Simulation summary

MgZn3Se4 (space group R3m) by LDA → calculated band gap Eg 1.3 eV
N2PSTi4 (space group P-6m2, no. 187) by BEEF-vdW → heat of formation -1.5 eV/atom
Ga6AlSb7 (space group I-4m2) by PBEsol → lowest Γ-point phonon frequency excluding acoustic modes (imaginary reported as negative) 35.10 cm^-1, lattice thermal conductivity at 300 K, averaged over x, y and z 23.68 W m-1 K-1, κL perpendicular to c at 300 K 26.62 W m-1 K-1, orientation-averaged phonon thermal conductivity at 300 K for isotopically pure material 24.16 W m-1 K-1
CdMgSSe (space group Pmm2, no. 25), biaxial ε∥ = -2.25%, (001) plane by r2SCAN → volume 20 Å³ per atom
Pb3SiO8 (space group R-3) by M06-2X → calculated band gap Eg 3.7 eV
BrHTeZr (space group R3m, no. 160) by DD-RSH-CAM → calculated lowest direct bandgap 2.543 eV
BaSr3Mg2As4 (space group Cm) by r2SCAN+SOC → heat of formation -1.3 eV/atom
Ba2Mg2OP2 (space group I4/mmm, no. 139) by PBEsol → calculated band gap Eg 0.3 eV
Br3INa4 (space group Pm-3m, no. 221) by PBEsol → heat of formation -1.6 eV/atom
GePt2SiTi2 (space group R3m, no. 160) by r2SCAN+rVV10 → calculated band gap Eg 1.1 eV
Mn3Nb2V (space group P4/mmm, no. 123) by HSE06 → B0 242 GPa
Fe2PSiSr (space group I4mm, no. 107) by MACE-MPA-0 (machine-learned potential) → B0 88 GPa
Cd2Mg3ZnTe6 (space group P1) by MACE-MPA-0 (machine-learned potential) → volume 34 Å³ per atom
MoSTe (space group Cm, no. 8), ε = +3% along [010], all other strain components zero by HSE06+D3(BJ) → calculated band gap Eg 1.0 eV
NiSn (space group P63/mmc), on the lattice of PtSn by BLYP → D(E) averaged from about 0.2 eV below to about 0.2 eV above EF 0.831 states/eV per atom, mean carrier speed at the Fermi energy 4.897 10⁵ m/s, highest spin moment of any atom 0.000 μ_B
FrLiZnTeSe (space group C2221) by r2SCAN+SOC → volume 30 Å³ per atom